Calculated properties

Cd2ZnTe3 (space group Cm) by PET-MAD-S 1.6 (machine-learned potential) => bulk modulus K 40 GPa
ordered MgSe0.8Te0.2 (space group I-4m2, No. 119) by DFT (PBEsol) => bulk modulus K 45 GPa
ScTaO4 (scandium tantalate) (space group I-4m2, No. 119) by DFT (PBEsol) => bulk modulus K 177 GPa
ZrZn4P2As2 (space group P4/mmm, No. 123) by MACE-MPA-0 (machine-learned potential) => bulk modulus K 78 GPa
RuGa (space group Pm-3m), on the lattice of RuSi by PET-OMAD-S (machine-learned potential) => bulk modulus K 308 GPa
ordered Ge2.5Sn0.5N4 (space group I-4, No. 82) by PET-OMat-S (machine-learned potential) => bulk modulus K 164 GPa
Pt2Li (space group Fd-3m, No. 227) by PET-OMAD-S (machine-learned potential) => bulk modulus K 156 GPa
Nb (niobium metal) by DFT-LDA => bulk modulus K 198 GPa [observed: bulk modulus = 170.2 GPa (bcc)]
Ir2TiTa (space group P4/mmm, No. 123) by MACE-MPA-0 (machine-learned potential) => bulk modulus K 267 GPa
Ge2Zn2SeTe3 (space group P4/mmm, No. 123) by PET-OMat-S (machine-learned potential) => bulk modulus K 46 GPa
Pd8PI (space group P-4, No. 81) by DFT (PBE) => bulk modulus K 121 GPa
cubic SrTiO3 (space group Pm-3m) by DFT (PBE) => bulk modulus K 170 GPa [observed: bulk modulus = 179 GPa]
alpha-cobalt (space group P6_3/mmc, No. 194) by PET-OMat-S (machine-learned potential) => bulk modulus K 151 GPa [observed: bulk modulus = 191.4 GPa (300 K)]
GaAlP2 (space group R3m) by DFT-LDA => bulk modulus K 89 GPa
BeGeAs2 (space group R3m, No. 160) by DFT-LDA (remark: doubtful) => bulk modulus K 79 GPa
NbTi2HfN4 (space group P2/m, No. 10) by PET-MAD-S 1.6 (machine-learned potential) => bulk modulus K 245 GPa
B3SbN2As2 (space group P3m1, No. 156) by GFN1-xTB (tight binding) => bulk modulus K 133 GPa
wurtzite GaSb (space group P63mc) by DFT (PBE) (remark: doubtful) => bulk modulus K 40 GPa [observed: GaSb (zincblende, F-43m): bulk modulus = 57 GPa]
ZnHgCdTe3 (space group P3m1, No. 156) by Stillinger-Weber (force field) => bulk modulus K 47 GPa
NbF5 (niobium pentafluoride) (space group I4/m, No. 87), at the lattice parameters of BiF5 by PET-OMat-S+D3(BJ) (machine-learned potential) => bulk modulus K 15 GPa
AlGa2N3 (space group P3m1, No. 156) by DFT (PBEsol) => bulk modulus K 193 GPa
Cd4HgZnS6 (space group Cm) by SevenNet-0 (machine-learned potential) => bulk modulus K 54 GPa
Fe3Ta (space group Fm-3m, No. 225) by DFT (PBE) => bulk modulus K 213 GPa
PdSi (palladium monosilicide) (space group P2_13, No. 198) by DFT (PBE) => bulk modulus K 149 GPa
RuO2 (space group Pa-3) by r2SCAN meta-GGA => bulk modulus K 312 GPa [observed: bulk modulus = 399 GPa (cubic Pa-3)]
MgMoO4 (magnesium molybdate) (space group Cmcm, No. 63) by SevenNet-0 (machine-learned potential) => bulk modulus K 52 GPa
Si8C7Ge (space group Pm, No. 6) by PET-OMAD-S (machine-learned potential) => bulk modulus K 184 GPa
ScIn2AlO6 (space group R3) by MACE-MPA-0+D3(BJ) (machine-learned potential) => bulk modulus K 176 GPa
β-mercuric sulfide by PET-OMat-S+D3(BJ) (machine-learned potential) => bulk modulus K 56 GPa [observed: HgS (cinnabar): bulk modulus = 19.4 GPa (isothermal, powder XRD)]
InTa4Te4Se4 (space group F-43m, No. 216) by PET-MAD-S 1.6 (machine-learned potential) => bulk modulus K 53 GPa
TiMo3N4 (space group P2/m) by MACE-MPA-0 (machine-learned potential) => bulk modulus K 372 GPa
TiTa3O8 (space group P4/mmm) by MACE-MPA-0 (machine-learned potential) => bulk modulus K 266 GPa